DFT results

Calculations on tetragonal B2Fe2Mg in I4/mmm, no. 139 with DFT (PBE) (remark: not the ground state) yield a theoretical density of 5.227 g/cm^3, a mean nearest-neighbor separation of 2.087 Å, a length of lattice vector a of 3.391 Å, a unit cell dimension c of 8.711 Å and an average distance from the Mg site to its 16 nearest neighbors of 2.662 Å.
Calculations on double perovskite Ba2MoO6Zn with DFT (PBE) yield a theoretical density of 6.386 g/cm^3, a mean nearest-neighbor separation of 2.156 Å, a length of lattice vector a of 8.210 Å and an average distance from the Mo site to its 6 nearest neighbors of 1.942 Å. Experimentally, Ba2MoO6Zn (Fm-3m) has a = 8.103 Å.
With DFT (PBEsol), we obtain for cubic DyFe4Lu in F-43m, no. 216 (+1.2% equibiaxial strain in (001)) a theoretical density of 10.60 g/cm^3, a mean nearest-neighbor separation of 2.620 Å, a shortest Dy–neighbor distance in the first coordination shell of 2.891 Å, a longest Dy bond length in the first coordination shell of 3.056 Å and a relative change in the (001) interplanar spacing of -1.263 %.
With DFT (PBE), we obtain for hexagonal Ir6LiP4 in P-6m2, no. 187 a theoretical density of 13.63 g/cm^3, a mean nearest-neighbor separation of 2.401 Å, a length of lattice vector a of 7.017 Å, a unit cell dimension c of 3.667 Å and an average first-shell bond length around the Ir site of 2.602 Å.